Crystal  Space group  System  Functional  Result  experimental value
perovskite potassium magnesium fluoride  Pm3̄m  -  r2SCAN+rVV10  magnetic moment per atom 0.00 Bohr magnetons per atom  -
La₃Ni₃Sn₄  I4̄3d  (211)-oriented surface, without spin polarization  DFT-r2SCAN  surface formation energy 0.96 J m⁻²  -
TiSnO4  Cmmm  -  DFT-HSE06  electron Fermi-surface complexity factor calculated with the HSE06 hybrid functional 0.9; HSE06 electron effective mass along the lightest direction 0.61 m_0; me* (HSE06, heaviest direction) 0.80 m_0; min[E_CB2(k) − E_CB1(k)] for k near the CBM (HSE06) 1.17 eV; assured Fermi surface complexity factor for electrons from HSE06 0.9; assured electron density-of-states effective mass (HSE06) 0.67 m_0  -
SrGeSe₂  P2₁/c  -  HSE06+D3  magnetic moment per atom 0.00 Bohr magnetons per atom  -
CaMg₇Ga₁₆Si₈As₃₂  I4̄2m  -  r2SCANh  E_f -0.44 eV atom⁻¹  -
LaZn₃Ge  Cmcm  -  DFT-r2SCAN  magnetic moment per atom 0.00 Bohr magnetons per atom  -
Bi₂Si₃O₉  P6₃/m  -  HSE06, of the electrons alone, at long wavelengths  n_max − n_min 0.052; real part of the refractive index 1.789  -
10H-silicon carbide  P3m1  -  DFT-r2SCAN  calculated band-gap energy 2.38 eV  SiC (4H, P63mc): band gap = 3.27 eV